HSE06 gives the (001) facet of UPO₄Cl in Cmcm (3.5 Å film) (remark: doubtful: it includes the strain energy of another functional's geometry) a surface energy of 0.63 J/m2.

WC predicts that the (101) facet of HfNb₂Si₂ in P4/mbm (10.8 Å film) (remark: doubtful: it includes the strain energy of another functional's geometry) has a surface energy of 2.86 J/m2.